First-principles data

D022 Ni₃V
functional: PBEsol
mean Fermi speed: 2.734 10⁵ m/s
direction-averaged Drude plasma frequency: 3.869 eV
ωp (basal plane): 3.871 eV
Drude ħω_p (c-axis component): 3.866 eV
ρ0λ averaged over transport directions: 11.66 10⁻¹⁶ Ω m²
basal-plane ρλ: 11.90 10⁻¹⁶ Ω m²

Sn₂Zr₃S₅Se₅ (P3m1, no. 156)
functional: LDA
calculated bandgap: 0.18 eV

Ga₃Pb₃Ge₂SbO₁₄ (P321, no. 150)
functional: r2SCAN
volume per atom: 13.8 Å³/atom

Al₃GaN₃As (Cm, no. 8), under an applied pressure of 6 GPa
functional: SevenNet-0 (machine-learned potential)
remark: without LO-TO splitting
maximum zone-center phonon frequency (no LO-TO splitting): 628 cm⁻¹

Cd2STe (I-42d)
functional: LDA
minimum optical phonon frequency ω_min at the Γ point (imaginary modes negative): 33.12 cm⁻¹

AlBP2 (R3m)
functional: PBEsol
static relative permittivity: 11.0

MoW₃NbC₅ (P3m1, no. 156)
functional: rSCAN
DOS within ~0.2 eV of EF: 0.255 states/eV per atom

NiO₂F (C222₁, no. 20)
functional: r2SCAN
remark: without LO-TO splitting
maximum zone-center phonon frequency (no LO-TO splitting): 1075 cm⁻¹

Fe₃Co₂ (C2/m, no. 12), biaxial ε∥ = -1.2%, (001) plane
functional: PBEsol
volume per atom: 10.8 Å³/atom

MoHfB₄ (Immm, no. 71)
functional: MACE-MPA-0 (machine-learned potential)
remark: without LO-TO splitting
maximum zone-center phonon frequency (no LO-TO splitting): 823 cm⁻¹

AlLa₃ (Pm3̄m, no. 221)
functional: PET-OMAD-S (machine-learned potential)
volume per atom: 29.2 Å³/atom

ScYSi₂ (Amm2, no. 38)
functional: HSE06
calculated bandgap: 0.00 eV